Formula & Space group & Method & Volume per atom [A^3/atom] \\
\hline
AgHF2 & R-3m, #166 & PBE & 15.0 \\